Calculated properties

When Sr<sub>2</sub>CuO<sub>2</sub>Cl<sub>2</sub> (I4/mmm) is calculated with r2SCAN+U, the average QTAIM charge of Sr is 1.60 e, the average QTAIM charge of Cu is 1.08 e, the average QTAIM charge of O is -1.33 e and the average QTAIM charge of Cl is -0.82 e.
When HfNbC<sub>2</sub> (P4/mmm) is calculated with r²SCAN, the average QTAIM charge of Hf is 2.04 e, the average QTAIM charge of Nb is 1.86 e and the average QTAIM charge of C is -1.95 e.